Computed values

According to HSE06 hybrid DFT, Pb substituting for Al in TiAuAl in I4mm (1 in 9) has a substitution energy of 1.81 eV.
According to r2SCAN+D3(BJ)-ATM, Na2LaSbS4 in #10 has a hole effective mass (harmonic mean over directions) of 0.517 m0.
At the r2SCAN+D4 level, the (010) surface of Cs2BaI4 in #12 (5.1 Å film) shows an electron affinity (EA) of 1.68 eV.
According to r2SCAN meta-GGA, a neutral vacant Fr site (Va_Fr) in FrInO2 in #122 (32-atom cell) has a M_tot per cell of 1 μB and a maximum spin magnetic moment on a single atom of 0.070 μB.